Simulation summary

r²SCAN+rVV10 gives the etch step (*Si)(*SiH)2SiH + HCl(g) → (*Si)(*SiH)2SiCl + H2(g) (HCl replacing H) on H-Si(110) surface with each top Si atom singly terminated (cell area 1.25 nm²) (remark: this method missed its lab check on barriers) a reaction barrier measured from the adsorbed initial state of 1.36 eV, an ETS (relative to separated reactants) of 1.23 eV and an Ea,rev (from adsorbed products) of 1.29 eV.

DFT (r2SCAN) gives a freestanding 0.55-nm-diameter nanowire oriented along the [110] direction of cobalt monosilicide (CoSi) (space group #198) (14 atoms per unit cell, composition Co7Si7) (remark: partly reconstructed from the ideal cut; magnetic here, unlike the bulk, perhaps spuriously) a max. site magnetic moment of 1.77 Bohr magnetons, a minimum local magnetic moment (negative if antiparallel to the largest) of -0.04 Bohr magnetons and a summed site magnetic moments Σm_i per 14-atom cell of 8.77 Bohr magnetons.

DFT (r2SCAN) predicts that an In atom (bonded to 5 O; 3.22 Å from the defect) at interstitial H (charge +1; as a hydroxyl; nearest metals Zn at 2.6 Å, In at 2.7 Å, Zn at 2.8 Å, In at 2.9 Å and In at 3.2 Å) in In-Zn-O in the amorphous phase (In:Zn at. ratio 5:1) (remark: such values missed their lab check, which had only other elements; a learned potential made the glass) has a C_Q(¹¹⁵In) of 358 MHz and a quadrupolar asymmetry parameter ηQ of 0.23.

DFT (r2SCAN) gives an O atom (bonded to 1 In and 2 Ga; to 1 In, 1 Ga and 1 Zn without the defect; 2.60 Å from the defect) at an O vacancy (charge +2; the missing O was bonded to 1 In, 1 Ga and 1 Zn; nearest metals Ga at 2.1 Å, In at 2.5 Å, Zn at 2.5 Å, In at 3.3 Å and Ga at 3.4 Å) in a-InGaZnO4 (low density, 4.75 g/cc) (remark: not checked against measurements; a learned potential made the glass; without the cell's charged background, about 0.2 eV higher per unit of positive charge; with the core hole its sign may differ) an O 1s BE shift (initial state only) vs. mean O BE of the defect-free film of 0.18 eV and a change in the atom's initial-state O 1s binding energy on introducing the defect of 0.33 eV.

DFT (PBEsol) predicts that the band of the Ga-N stretch of NH2 bonded to Ga (mixed with the torsion of NH2 bonded to Ga; motion of the slab's own bonds; 10 modes per cell) on GaN(0001), with NH2 on three in four of the top Ga atoms and NH3 on the rest (1.0 nm² cell) (remark: not checked against measurements; the slab has an unscreened polarization field; rough, from few k-points) has an in-plane IR intensity per cell (x + y) of 190 km/mol.

r²SCAN-D4//ωB97X-D3(BJ) predicts that the ionizing collision of an electron with a free HfOI molecule producing HfI + O⁺ + 2e (remark: not checked against measurements) has a thermochemical threshold Eth(0 K) of 21.71 eV.

HSE06-D3(BJ)//r²SCAN+rVV10 gives the etch step (*N)2SiF2 + H(g) → (*N)SiHF2 + *N• (H• breaking the Si-N back bond, from the Si side; once the site has reacted with 1 HF; the site also has a dative bond to *NH2) on β-Si3N4(0001) with a NH2 coverage of 6.0 nm⁻² and a NH coverage of 6.0 nm⁻² (1.50 nm² supercell) (remark: this method missed its lab check on barriers; a lower path may exist; semilocal DFT tends to lower or remove radicals' barriers) a reaction barrier with respect to the adsorbed reactant of 0.59 eV, an ETS relative to the separated reactants of 0.58 eV, a reverse barrier of 0.07 eV and an overall activation barrier (maximum energy increase from any state to a subsequent one) of 0.59 eV.

DFT (PBEsol) predicts that Tl2PdSe2 (space group #55) (structure optimized with r2SCAN, axes chosen so that b > a > c) (remark: without dispersion, so weakly bound layers or chains may lie too far apart; it has a gap, or nearly one, in some functional, so may be no metal) has a ballistic conductance per unit area across the (111) plane of 0.0566 ×10¹⁵ S/m².

ωB97M-V/SMD//B3LYP-D4 with no outer waters predicts that [MnF3(H2O)3]- (solvent: water) (distorted octahedral, sextet) has an energy of the highest occupied molecular orbital of -8.829 eV, a lowest unoccupied molecular orbital (LUMO) energy (state may be diffuse) of 0.718 eV, an implicit-solvent free energy of solvation of -346.0 kJ/mol and an electric dipole moment μ (centre-of-mass origin) of 12.84 D.

transition-state theory on HSE06-D3(BJ)//r²SCAN+rVV10 gives the reaction H* + H* → H2(g) (recombinative desorption) at neighbouring atoms of two dimers in one row (Si-H and Si-H) on otherwise clean Si(001)-2×1 in which one Ga atom sits in the nearest like top site that has no bond to the site (2.36 nm² supercell) (remark: r2SCAN+rVV10 missed its lab check on barriers; a bare dimer is flat rather than buckled in some state) a common logarithm of the reaction rate constant over the barrier (s⁻¹) at T = 400 °C of -2.1, a common logarithm of the reaction rate constant over the barrier (s⁻¹) at T = 600 °C of 1.6, a common logarithm of the reaction rate constant over the barrier (s⁻¹) at T = 800 °C of 4.0 and a common logarithm of the reaction rate constant over the barrier (s⁻¹) at T = 1000 °C of 5.6.

HSE06 on r²SCAN geometries gives an In atom (neighbours O at 2.09, 2.14, 2.14 and 2.14 Å; nearest metal Ga at 3.13 Å; 1.73 Å from the defect) with the most spin in its sphere at an O vacancy holding one H (charge 0; as H on metal; the missing O was bonded to 1 In and 2 Ga; nearest metals In at 1.7 Å, Ga at 1.8 Å, In at 2.7 Å, Ga at 2.8 Å and Ga at 3.3 Å) in amorphous In-Ga-Zn oxide (In:Ga:Zn = 1:2:1) (remark: a learned potential made the glass; it may ionize in a larger cell; this form is never the stable one in HSE06) a Ns↑ − Ns↓ in the atom's PAW sphere of 0.085 electrons, a p-orbital spin population in the atom's PAW sphere of 0.054 electrons and an on-site d spin population (PAW sphere) of 0.010 electrons.

scalar-relativistic Hartree-Fock gives a neutral N atom interacting with a neutral Kr atom in vacuum (lowest electronic state found, head-on collision, vs. center-of-mass energy) (remark: not checked against measurements) a minimum internuclear distance at a collision energy of 1 eV of 2.364 angstrom, a minimum internuclear distance at a collision energy of 3 eV of 1.991 angstrom, a minimum internuclear distance at a collision energy of 10 eV of 1.397 angstrom, a minimum internuclear distance at a collision energy of 30 eV of 1.103 angstrom, a minimum internuclear distance at a collision energy of 100 eV of 0.849 angstrom and a minimum internuclear distance at a collision energy of 300 eV of 0.618 angstrom.